DFT results

| crystal | symmetry | case | functional | result |
|---|---|---|---|---|
| Ge3Si2C | P3m1, #156 | gallium on the silicon site (site 1 of 2), 1 out of 18 | HSE06 hybrid DFT | near-Fermi-level density of states (DOS, window half-width ≈ 0.4 eV) 0.051 states/eV per atom |
| PtCu3 (0001) surface | P63/mmc, #194 | 8.4 Å thick layer | r2SCAN+SOC | work function 5.05 eV |